Pd2Sn (Pnma, orthorhombic), tungsten substituting for tin, 1 in 8
functional: HSE06 hybrid DFT
density of states within about 0.4 eV of the Fermi energy: 0.360 states/eV per atom